Formula & Space group & Case & Theory & Remark & Result \\
\hline
gaseous Ti2(OiPr)6Cl2 in the saturated vapor over solid Ti2(OiPr)6Cl2 & - & crystal of discrete molecules, P43212, 4 f.u. per primitive cell & r²SCAN-D4//rev-vdW-DF2 & the same calculation in rev-vdW-DF2 missed its lab check on differences between like compounds; melting and decomposition are ignored; this method overstates metal-organics' vapor pressures, on average over tenfold; a very soft mode may overstate the entropy and pressure & mole fraction (at the temperature where the vapor pressure is 1 Torr) 0.00022 \\
free-standing (010) slab of monoclinic (P21/c) Hf0.5Zr0.5O2 with 6 cation layers & - & ordered in alternate Hf and Zr planes, lattice relaxed in the film plane, areas from the initial cut, zero adsorbate coverage & r²SCAN+rVV10 & not checked against measurements & mean cation Bader charge in cation layer 1 (counted from the face with the higher vacuum level) 2.61 e; mean cation Bader charge in cation layer 2 (counted from the face with the higher vacuum level) 2.65 e; mean cation Bader charge in cation layer 3 (counted from the face with the higher vacuum level) 2.66 e; mean cation Bader charge in cation layer 4 (counted from the face with the higher vacuum level) 2.66 e; mean cation Bader charge in cation layer 5 (counted from the face with the higher vacuum level) 2.65 e; mean cation Bader charge in cation layer 6 (counted from the face with the higher vacuum level) 2.61 e \\
amorphous In-Ga-Zn-O (In:Ga:Zn = 5:1:6) & - & O atom (bonded to 3 In; 3.16 Å from the defect) at an O vacancy (charge 0; the missing O was bonded to 2 In and 2 Zn; nearest metals In at 1.4 Å, Zn at 2.2 Å, Zn at 2.6 Å, Zn at 2.6 Å and In at 2.7 Å) & LAK on r²SCAN geometries & such values missed their lab check; a learned potential made the glass & quadrupole coupling C_Q of ¹⁷O 4.37 MHz \\
antipolar orthorhombic Pbca HfO2 with a zirconium cation fraction of 75% & - & σ = 0, single SQS configuration, Zr24Hf8O64 & r²SCAN+rVV10 & - & shortest edge of the pseudocubic cell 5.022 Å; middle edge of the pseudocubic cell 5.074 Å; longest edge of the pseudocubic cell 5.250 Å \\
ZrNi2Si2 & I4/mmm & - & PBEsol & not checked against measurements & product ρλ of resistivity and mean free path (constant mean free path, along a) 11.4 ×10⁻¹⁶ Ω m²; product ρλ of resistivity and mean free path (constant mean free path, along c) 7.20 ×10⁻¹⁶ Ω m²; product ρλ of resistivity and mean free path (constant mean free path, averaged over directions) 9.55 ×10⁻¹⁶ Ω m² \\
TiSi (titanium monosilicide) & Pnma & chemical (antisite) disorder, LRO parameter 0.90, ordered = 1, random = 0, no phonons, orientation-averaged & r²SCAN + Kubo-Greenwood on PBEsol geometries & not checked against measurements; may be somewhat high, as the method gives the perfect crystal a resistivity too; the host has few or slow carriers, so it may be off severalfold; run without spin, though such a defect may be magnetic & residual resistivity 168 μΩ cm \\
amorphous InGaZnO4 of low density (5.24 g/cm³) & - & In atom (neighbours O at 2.12, 2.18, 2.19, 2.28 and 2.50 Å; H at 1.83 Å; nearest metal Ga at 2.92 Å; 1.83 Å from the defect) at interstitial H (charge -1; as H on metal; nearest metals In at 1.8 Å, Zn at 2.0 Å, Zn at 2.4 Å, Zn at 2.5 Å and In at 3.2 Å) & r²SCAN & not checked against measurements; a learned potential made the glass; usually not the lowest form at this charge; without the cell's charged background, about 0.2 eV higher per unit of positive charge; with the core hole its sign may differ & initial-state In 1s binding-energy shift (relative to its element's mean in the defect-free film) -0.07 eV; initial-state In 1s binding-energy shift (relative to the same atom without the defect) -0.54 eV \\
CH* → C* + H* on Ir(111) & - & - & harmonic transition-state theory on optB88-vdW//rev-vdW-DF2 & the same calculation in rev-vdW-DF2 missed its lab check on barriers & log10 of the forward rate constant in s⁻¹ (200 °C) 1.9; log10 of the forward rate constant in s⁻¹ (300 °C) 3.9; log10 of the forward rate constant in s⁻¹ (400 °C) 5.3; log10 of the backward rate constant in s⁻¹ (300 °C, per site at unit coverages) 7.4 \\
amorphous form of Ga2O3 & - & Ga atom (bonded to 4 O; 3.91 Å from the defect) at interstitial H (charge +1; as a hydroxyl; nearest metals Ga at 2.4 Å, Ga at 2.5 Å, Ga at 2.6 Å, Ga at 2.6 Å and Ga at 2.7 Å) & LAK on r²SCAN geometries & such values missed their lab check; a learned potential made the glass & quadrupole coupling C_Q of ⁷¹Ga -5.2 MHz \\
gaseous SnCl3(O2CH) & - & name: trichloro(formato)tin & ωB97M-V//ωB97X-D3(BJ) & not checked against measurements & vertical ionization energy 11.71 eV; adiabatic ionization energy (the cation is rearranged) 10.53 eV; vertical electron affinity 0.93 eV; adiabatic electron affinity 2.40 eV; anion vertical detachment energy 3.82 eV \\
MoCl3 adsorbed on Si-terminated Mo3Si(110) & - & - & optB88-vdW//rev-vdW-DF2 & the same calculation in rev-vdW-DF2 missed its lab check on binding energies & harmonic free energy of adsorption at 10 Pa (200 °C) -2.64 eV; harmonic free energy of adsorption at 10 Pa (300 °C) -2.35 eV; harmonic free energy of adsorption at 10 Pa (400 °C) -2.07 eV \\
isolated neutral Ga–Pb atom pair & - & lowest electronic state found, unrestricted calculation & scalar-relativistic r²SCAN & - & expectation value of S² (0.35 Å apart) 3.76; expectation value of S² (0.4 Å apart) 1.68; expectation value of S² (0.45 Å apart) 0.77; expectation value of S² (0.5 Å apart) 0.76; expectation value of S² (0.6 Å apart) 0.75; expectation value of S² (0.7 Å apart) 0.75 \\
Al(111) (clean surface) & - & O atom (bonded to 3 Al of the surface; one of 2 alike) of reacted O2 (split into 2 × O (on Al)), θ = 0.91 nm⁻² & PBEsol ΔSCF on r²SCAN+rVV10 geometries & its lab check passed, but had no case like this; other products may be lower & core-level O 1s binding energy (from the Fermi level, calibrated to one measured line) 531.13 eV \\
In–O bond-breaking reaction with two HF in aqueous etching of In2O3, modeled by the In(OH)2(H2O)-OIn(OH)2(H2O) cluster & - & 3 extra explicit H2O, [preassociated etchant] = 1 M, via initial coordination of the entering group to the metal & r²SCAN-D4/SMD//B3LYP-D4 & this method missed its lab check; the metal has fewer neighbors than in many solids, so may react far more easily than its film; the metal may hold too few waters; ωB97M-V's barriers on metals are below measured ones; forms with a further bridge, which can be much lower, were left out & Gibbs energy barrier at 25 °C (largest rise from the reactants or any minimum reached first) 37.5 kJ/mol; log10 of the Eyring rate per bond in s⁻¹ (25 °C, 1 mol/L of preassociated etchant) 6.2 \\
amorphous SiO2 with one OH group to six Si (modelled as Si36O75H6) & - & reaction Si-O + H2O → Si-OH + H-O of one molecule with one Si-O bond, at one 1.63 Å bond picked for a low transition state, with the attacked Si bonded to 4 O, and the leaving O to 2 Si at an angle of 138° to the bond & r²SCAN+rVV10 & this method missed its lab check on reaction energies; the glass is a bond-switching model & free energy of reaction (each gas at 1 bar, 25 °C) 0.23 eV; free energy of reaction (each gas at 1 bar, 400 °C) 0.82 eV; free energy of reaction (each gas at 1 bar, 900 °C) 1.58 eV \\
monoclinic HfO2 & P21/c & Zr on Hf's site next to interstitial O, charge +2, C1 symmetry & RPBE at r²SCAN's lattice & - & mean distance from O to 2 O neighbours (for the defect's O) 1.507 Å \\
bare Ru(0001) slab & - & reaction HfCp(OMe)3 → C8H13HfO3* + H* (by C-H scission; HfCp(OMe)3 = (cyclopentadienyl)trimethoxohafnium) at a full inhibitor layer of aniline (bound by aniline → C6H6N* + ½ H2; 1.9 per nm²), less one molecule per cell,, surface cell area 1.57 nm², p = 10 Pa & transition-state theory on optB88-vdW//r²SCAN+rVV10 & not checked against measurements; with estimated vibrations & Arrhenius activation energy of the reaction from the adsorbed state (250 °C) 0.52 eV; log10 of the rate constant of the reaction from the adsorbed state in s⁻¹ (250 °C) 8.1; log10 of the reverse rate constant in s⁻¹ (250 °C) 3.1; log10 of the reaction probability per collision (250 °C) -0.1 \\
the gas-phase reaction GaH2(NEtMe) → GaH2(NHMe) + C2H4 & - & - & CCSD(T)//PBE0-D3(BJ) & not checked against measurements & reaction enthalpy at 298 K 76.0 kJ/mol \\
amorphous In-Ga-Zn-O (In:Ga:Zn = 3:2:1) & - & O atom (neighbours Ga at 1.88 Å (which has 4 O), In at 2.30 Å (6 O), In at 2.36 Å (6 O), In at 2.54 Å (6 O); H at 2.13 Å; 2.13 Å from the defect) at interstitial H (charge 0; as H on metal; nearest metals Ga at 1.9 Å, In at 2.4 Å, In at 2.5 Å, In at 2.6 Å and Ga at 2.9 Å) & HSE06 on r²SCAN geometries & a learned potential made the glass; this form is never the stable one in HSE06 & net s spin on the atom (in its PAW sphere) 0.005 electrons; net p spin on the atom (in its PAW sphere) 0.161 electrons \\
AlN (aluminum nitride) & P63mc & knocked-on nitrogen atom, wurtzite phase, primary knock-on atom with 4 Al nearest neighbors, 192-atom simulation cell, T = 0 K, initial velocity toward one of them ~3° off the bond, 3° from the vector to a nearest neighbor and 71° from the c-axis, aimed 0.1 Å wide of the Al atom 1.9 Å ahead & r²SCAN molecular dynamics & not checked against measurements & energy stored in the relaxed damage (after a recoil of 39.1 eV) 11.65 eV; energy stored in the relaxed damage (after a recoil of 42.8 eV) 11.65 eV \\
inward chlorine diffusion at NiSi2(111) (Si-terminated) & - & Cl areal density 2.0 nm⁻², initial state: most stable surface site, final state: most stable subsurface site no deeper than 2.58 Å & r²SCAN+rVV10 on rescaled rev-vdW-DF2 geometries & not checked against measurements; a lower route may have been missed; the saddle leads to a state with a displaced host atom & overall barrier (without zero-point energy) 6.69 eV \\
sphalerite-structure GaN:(Ca,Si) with 4.17 at.% Ca and 4.17 at.% Si relative to all cations & - & σ = 0, single SQS configuration, Ga44Ca2Si2N48 & r²SCAN & not checked against measurements & energy relative to the wurtzite phase 28.8 meV per formula unit \\
free-standing (-111) slab of monoclinic (P21/c) ZrO2 with 8 cation layers & - & 2 F in place of one O, substitution density 4 per 44 Å² on each surface & one-shot HSE06 on r²SCAN+rVV10 orbitals and geometries & not checked against measurements; the k-mesh can miss a band edge & ionisation energy (mean of both faces) 10.27 eV; electron affinity (mean of both faces) 4.92 eV; calculated band gap (counting any surface states) 5.35 eV \\
WO2I2 on the (110) surface of tungsten & - & - & RPBE//rev-vdW-DF2 & the same calculation in rev-vdW-DF2 missed its lab check on binding energies; some starts fell apart, so it may be short-lived & harmonic free energy of adsorption at 10 Pa (200 °C) -2.01 eV; harmonic free energy of adsorption at 10 Pa (300 °C) -1.72 eV; harmonic free energy of adsorption at 10 Pa (400 °C) -1.42 eV \\